Simulation summary

Compound & Space group & System & Method & Density of states within about 0.2 eV of the Fermi level [states/eV per atom] & Spin polarisation near the Fermi level [%] & Largest spin moment on one atom [μB] \\
\hline
Zn$_{2}$Cr$_{3}$O$_{8}$ & C2/m & (100) slab, 4.7 Å thick layer & r2SCAN meta-GGA & 0.379 & 100 & 1.959 \\